{"formula": "diamond cubic elemental silicon", "case": "gallium on a lattice site adjacent to the iron interstitial (Ga_Si–Fe_i), charge +1, spin 2, about Cs symmetry, nucleus: Fe with 1 Ga at 2.43 Å and 9 Si at 2.46 to 2.89 Å, part of the defect and with the most spin", "xc": "hybrid DFT (HSE06)", "remark": "transition-metal guests' couplings missed their lab check; the orbital term is left out, and may be large", "principal component of the ⁵⁷Fe hyperfine tensor (smallest in absolute value) [MHz]": -7.83, "principal value of A(⁵⁷Fe) with the middle absolute value [MHz]": -11.0, "largest-magnitude principal value of the ⁵⁷Fe hyperfine tensor [MHz]": -19.4, "core-electron contribution to the iron-57 contact hyperfine constant [MHz]": -26.2}